Computed values

Compound, Symmetry, System, Method, Remark, Result
orthorhombic BaTiOF₄, "Pbcm, orthorhombic", "(110) face, outermost layer F, subsurface Ba", DFT-r2SCAN, -, occupied surface-state energy referenced to the valence band top 0.15 eV; direction-averaged surface stress (tensile positive) 0.0 N/m
Sr9Cu2Zn4O14, C2/m, "interstitial H, in the growth that favours it most", r2SCAN with HSE06 band edges, -, ΔE_f(q = +1) with the Fermi energy at the VBM -0.99 eV; ΔE_f(q = -1) with the Fermi energy at the VBM 3.95 eV
ZrPtSi, Pnma, "Pt migration by the interstitial mechanism, path: the easiest that leads in all three directions", r2SCAN on a learned potential's paths, -, energy barrier for 3D migration 1.66 eV
tetragonal RbNaO, "P4/nmm, tetragonal", "(001) face, outermost layer Rb, subsurface O", DFT-r2SCAN, "The ionisation energy lies outside the usual range, so it may be wrong", direction-averaged surface stress (tensile positive) 1.1 N/m